PtSnSSe3 in C2/m | rev-vdW-DF2 | volume 23 A^3/atom
InSb (indium monoantimonide), (1 1 0)-oriented surface, 7.0 Å thick layer | DFT-PBE | surface formation energy 0.4 J/m2
GaInAg2S4 in I-4, neutral Ag-on-Ga antisite, calculated in a cell of 32 atoms | DFT-PBE | average nearest-neighbor outward relaxation at the defect site 0.157 Å | max. displacement of host atoms 0.162 Å
AlGa3In4N8 in P3m1, Pb-on-In substitution (site 2 of 4), sublattice concentration 1/12 | DFT-PBEsol | substitutional energy 2.0 eV
TaSiAs in P4/nmm | DFT-PBEsol | length of lattice vector a 3.480 Å | lattice parameter c 7.850 Å; vs measured: a = 3.499, c = 7.857 Å (tetragonal)
Ge2SbScSe5 in P3m1, freestanding sheet, 1L nanosheet | rev-vdW-DF2 (remark: doubtful) | VBM depth below vacuum 5.1 eV
Ga2Al3Sb5 in C2, (100) surface, 9.7 Å film | DFT-PBEsol | VBM depth below vacuum 4.6 eV
WNbGe2Si2 in C2/m | DFT-PBEsol | formation energy -0.4 eV/atom
ReMoS4 in Cm, freestanding sheet, 2-layer | DFT-PBE | electron work function 4.4 eV
alpha-Sr2VO4 in I4/mmm, (001) surface, 12.6 Å film | DFT-PBE | net spin moment 0.1 μB per atom
Si4Ge3Sn in Pmm2, neutral vacant Ge site (next to 2 Ge and 2 Sn), 32 atoms per supercell, pure elements as reference | DFT (LDA) (remark: doubtful) | defect formation enthalpy ΔHf 1.6 eV
Cd2MgTe3 in P3m1 | DFT-PBE | length of lattice vector a 4.658 Å | lattice parameter c 11.38 Å | calculated density 4.907 g/cc | average distance from each atom to its closest neighbor 2.842 Å | separation of the closest pair of atoms 2.819 Å